With hybrid DFT (HSE06), we obtain for a La–La defect pair (La(Zr)–La(Zr)) in monoclinic zirconia (charge -1, spin 1/2, about C1 symmetry, nucleus: Zr with 7 O at 2.07 to 2.20 Å, 2.18 Å from the atom with the most spin) (remark: this charge is never the stable one; the sign means little, as η is near 1) a quadrupole coupling eQVzz/h of ⁹¹Zr of -28.8 MHz and a field-gradient asymmetry η of 0.92.